Simulation summary

Q: What does r2SCAN+rVV10 give for a shorted capacitor of monoclinic (P21/c) HfO2 (001) between RuAl(110) electrodes (8 cation planes thick, clamped to the polar phase's lattice, twofold axis a along the polar phase's long axis, CsCl-type RuAl strained to fit the film, abrupt single-domain model, at the wider of its two interfaces) (remark: not checked against measurements)?
A: The number of contacts from film O to electrode Al, normalized by interface area is 5.1 per nm², the minimum d(O–Al) across the interface (film O, electrode Al) is 1.85 angstrom, the ⟨d⟩ of O(film)–Al(electrode) contacts is 1.88 angstrom, the number of contacts from film O to electrode Ru, normalized by interface area is 6.4 per nm², the minimum d(O–Ru) across the interface (film O, electrode Ru) is 2.12 angstrom and the ⟨d⟩ of O(film)–Ru(electrode) contacts is 2.18 angstrom.